Calculated properties

Within MACE-MPA-0 (machine-learned potential), tetragonal ordered Ga₀.₂Al₀.₈As [I-4] is found to have a formation energy per atom of -0.46 eV per atom.
Within PBEsol, cubic Co1 Cu1 Zn1 Zr1 [F-43m] is found to have a formation energy per atom of -0.18 eV per atom.
Within SevenNet-l3i5 (machine-learned potential), orthorhombic Co1 Ir1 Ru1 Ta1 [Pmmm] is found to have a formation energy per atom of -0.40 eV per atom.
tetragonal ordered Zr₂Si₀.₅Sn₀.₅ [I422] was studied in rev-vdW-DF2 (remark: doubtful: it includes the strain energy of another functional's geometry), where its formation energy per atom equals -0.59 eV per atom.
Within PBEsol, hexagonal Sc3 Sn1 [P6₃/mmc] is found to have a formation energy per atom of -0.49 eV per atom.
Within MS2, tetragonal Pt1 Ta1 [P4/mmm] is found to have a formation energy per atom of -0.66 eV per atom.
YSc4InN6 [Pm] was studied in HSE06, where its formation energy per atom equals -1.62 eV per atom.
Within LDA, La2Pd2ZnHgGa4 [C222] (remark: doubtful: it includes the strain energy of another functional's geometry) is found to have a formation energy per atom of -0.64 eV per atom.
Within SevenNet-0 (machine-learned potential), tetragonal Ba1 O1 Pb3 Sb2 [I4mm] is found to have a formation energy per atom of -0.60 eV per atom.
LiAgMoO4 [I-4] was studied in BEEF-vdW, where its formation energy per atom equals -1.77 eV per atom.
trigonal Al3 P1 Sb2 [P3m1] was studied in PET-OMat-S (machine-learned potential), where its formation energy per atom equals -0.23 eV per atom.
Within HSE06, hexagonal Sc2 Zn6 Zr1 [P6/mmm] (remark: doubtful: it includes the strain energy of another functional's geometry) is found to have a formation energy per atom of -0.34 eV per atom.
Within HSE06, tetragonal C4 Ti1 V4 [I4/m] is found to have a formation energy per atom of -0.76 eV per atom.
orthorhombic ordered W₀.₇₅Mo₀.₂₅Ta₂ [Immm] was studied in AM05 (remark: doubtful: it includes the strain energy of another functional's geometry), where its formation energy per atom equals -0.06 eV per atom.
trigonal C1 N4 Zr2 [P-3m1] was studied in vdW-DF, where its formation energy per atom equals -1.33 eV per atom.
Be2CdZn2Se5 [R3m] was studied in r²SCAN, where its formation energy per atom equals -0.79 eV per atom.